DFT results

Within rev-vdW-DF2, a sheet of Cu2STe in P4mm (3 layers) is found to have an electronic DOS in a window of about ±0.2 eV centered on the Fermi energy of 0.688 states/eV per atom.

A thin (001)-oriented layer of ZrAuAl2 (about 13 Å thick (on the ordered crystal's own axes)) was studied in DFT-r2SCAN, where its electronic DOS in a window of about ±0.2 eV centered on the Fermi energy equals 0.636 states/eV per atom.

Within HISS, the (110) surface of Hf2RhAu3 in P4mm (9.8 Å film) is found to have an electronic DOS in a window of about ±0.2 eV centered on the Fermi energy of 0.315 states/eV per atom.

the FeCo4(110) surface in I4/m (8.8 Å film) was studied in DFT-r2SCAN, where its electronic DOS in a window of about ±0.2 eV centered on the Fermi energy equals 0.784 states/eV per atom, its spin polarisation of the electronic states near the Fermi level equals -69.06 % and its maximum site-projected spin moment equals 2.950 Bohr magnetons.

Zr6In2N in Fm-3m was studied in optPBE-vdW, where its electronic DOS in a window of about ±0.2 eV centered on the Fermi energy equals 1.230 states/eV per atom.

A thin (100)-oriented layer of SrAu2Al2 (about 9 Å thick (on the ordered crystal's own axes), with Ge for the outermost Al) was studied in DFT-r2SCAN (remark: doubtful), where its electronic DOS in a window of about ±0.2 eV centered on the Fermi energy equals 0.502 states/eV per atom.

the L12 PdCu3(311) surface (4.4 Å film) was studied in DFT-PBEsol (remark: doubtful), where its electronic DOS in a window of about ±0.2 eV centered on the Fermi energy equals 0.299 states/eV per atom.

the YbGa2Al2(100) surface in I4/mmm (8.3 Å film) was studied in rVV10, where its electronic DOS in a window of about ±0.2 eV centered on the Fermi energy equals 0.396 states/eV per atom.